- MgO (Fm-3m), Ge on Mg's site, charge +1, spin 1/2, about Oh symmetry, nucleus: Mg with 6 O at 2.07 to 2.15 Å, 4.24 Å from the atom with the most spin, mean of 6 alike: PBEsol on HSE06 geometries (remark: this charge is never the stable one; the isotropic part lacks core polarization) isotropic ²⁵Mg hyperfine coupling a -5.41 MHz, axial ²⁵Mg hyperfine coupling b (A∥ = a + 2b) -0.33 MHz
- c-boron nitride, Mg incorporated on the B sublattice paired with Be incorporated on the B sublattice, charge -1, spin 1/2, about Cs symmetry, nucleus: Mg with 4 N at 1.82 to 1.85 Å, part of the defect, 1.85 Å from the atom with the most spin: r2SCAN on HSE06 geometries (remark: the isotropic part lacks core polarization) isotropic ²⁵Mg hyperfine coupling a 2.31 MHz, axial ²⁵Mg hyperfine coupling b (A∥ = a + 2b) -3.78 MHz
- theta-aluminum(III) oxide (No. 12), Mg incorporated on the Al sublattice paired with F incorporated on the O sublattice, charge +1, spin 1/2, on the O site with 3 Al at a mean 1.83 Å and the Al site with 6 O at a mean 1.93 Å, about C1 symmetry, nucleus: Mg with 5 O at 1.93 to 2.10 Å and 1 F at 2.13 Å, part of the defect, 2.1 Å from the atom with the most spin: r2SCAN on HSE06 geometries (remark: HSE06, which gave the structure, may spread the hole too far; the isotropic part lacks core polarization) isotropic ²⁵Mg hyperfine coupling a 1.80 MHz, axial ²⁵Mg hyperfine coupling b (A∥ = a + 2b) -0.16 MHz